Simulation summary

r²SCAN gives BaPtB2O6 (R-3) an E_above_hull of 26 meV per atom, a cohesion energy of 5.91 eV/atom, a D_calc of 5.97 g/cm³ and an energy of formation including the spin-orbit interaction of -2.204 eV/atom.

r²SCAN gives Hf2SiAs3 (P-4m2) an average imaginary part of the interband relative permittivity (800–2500 nm) of 25.

r2SCAN+U gives Mg2CoWO6 (P21/c) a band-gap shift per unit pressure of -20.2 meV/GPa, a computed bandgap volume deformation potential α_V of 3.07 eV, a computed derivative of the smallest direct gap with respect to ln V of 3.28 eV, a d ln M/d ln V of 0.03 and a bulk modulus (K) of 152 GPa.

HSE06 gives RaZnPH (P3m1) a computed bandgap of 2.12 eV.